First-principles data

Compound & Symmetry & Functional & Remark & Energy of mixing from FrPbF3 and CsPbF3 in the Pm-3m structure [meV/atom] \\
\hline
FrCsPb2F6 & Fm-3m & DFT (PBEsol) & doubtful: the cell and its end members may not have kept one structure & 0.105 \\